DFT results

Ta₂VO₆ [No. 162] was studied in r2SCAN, where its a-axis lattice constant equals 5.215 Å and its c equals 4.467 Å. Within HSE06, PuOI [No. 129] (remark: doubtful) is found to have a calculated band gap E_g of 1.61 eV. Within r2SCAN, neutral C at an interstitial site in Ti₃Mo₃Al₂ [No. 155] (periodic cell with 32 atoms) is found to have a largest displacement of a host atom of 0.396 Å. Fe₅As₄ [No. 44] was studied in PET-OMat-S (machine-learned potential), where its heat of formation equals -0.12 eV atom⁻¹. A (110) film of Zr₂TaFe (thickness of about 9 Å, with substitution of the outermost Fe by Co) was studied in HSEsol, where its calculated band gap E_g equals 0.00 eV. La₄Y₂C₃Se₃ [No. 12] was studied in PBEsol, where its atomic volume equals 22.4 A^3/atom. A neutral As monovacancy (next to 3 Al and 1 In) in ordered In₀.₅Al₂.₅N₂As [No. 146] (48-atom supercell, referenced to the pure elements) was studied in r2SCAN, where its ΔE_f equals 2.32 eV. MgPt₈ [No. 139] was studied in PET-OMAD-S (machine-learned potential), where its elastic constant C44 equals 100.3 GPa, its Poisson's ratio (Voigt–Reuss–Hill average) equals 0.352, its v_L (polycrystal) equals 4.210 km s⁻¹, its transverse elastic wave velocity in the polycrystal equals 2.012 km s⁻¹ and its elastic Debye temperature θ_D equals 273.4 K.